Computed values

the gas-phase ion-pair formation e⁻ + SiCl3(NEt2) → SiCl2(NEt2)⁺ + Cl⁻ + e⁻ / ωB97M-V//ωB97X-D3(BJ) (remark: not checked against measurements) / thermochemical threshold energy at 0 K: 7.66 eV
Al$_{3}$Pt$_{2}$ (P-3m1, #164), randomly distributed substitutional Al on Pt sites, Pt-site fraction 15%, overall site fraction 6.0/100 / LDA on PBEsol geometries / density of states at the Fermi level: 0.20 states/(eV atom)